Calculated properties

Within r2SCAN+D3(BJ), C6H8In2O4 (#2) is found to have a softest optical mode frequency at q = 0 (negative if unstable) of 56.85 cm-1, an average high-frequency dielectric constant of 3.204 and a static refractive index n(0) averaged over directions of 1.790. Within SevenNet-0 (machine-learned potential), SrCaZr2O6 (#123) is found to have a softest optical mode frequency at q = 0 (negative if unstable) of -192.2 cm-1. Ta2CrCo (#123) was studied in PET-OMat-S (machine-learned potential), where its softest optical mode frequency at q = 0 (negative if unstable) equals 88.31 cm-1. Within MACE-MPA-0 (machine-learned potential), In4GaN5 (R-3m) is found to have a softest optical mode frequency at q = 0 (negative if unstable) of 45.06 cm-1. Within GGA-PBEsol, Rh2CoPtAl4 (#166) is found to have a softest optical mode frequency at q = 0 (negative if unstable) of 122.7 cm-1. Hf4CP (#109) was studied in SevenNet-0 (machine-learned potential), where its softest optical mode frequency at q = 0 (negative if unstable) equals -42.75 cm-1. Within SevenNet-l3i5 (machine-learned potential), TcPdO4 (#14) is found to have a softest optical mode frequency at q = 0 (negative if unstable) of 99.05 cm-1. Pt5O8 (#216) was studied in PET-OMat-S (machine-learned potential), where its softest optical mode frequency at q = 0 (negative if unstable) equals -42.36 cm-1. MgPb5Se6 (#155) was studied in MACE-MPA-0 (machine-learned potential), where its softest optical mode frequency at q = 0 (negative if unstable) equals 13.83 cm-1. Within EAM (force field), Co4Ni5 (#139) is found to have a softest optical mode frequency at q = 0 (negative if unstable) of 172.4 cm-1. Within GGA-PBEsol, WTiPt2 (#65) is found to have a softest optical mode frequency at q = 0 (negative if unstable) of 93.80 cm-1. FeCoPtPd (#47) was studied in EAM (force field), where its softest optical mode frequency at q = 0 (negative if unstable) equals 118.3 cm-1.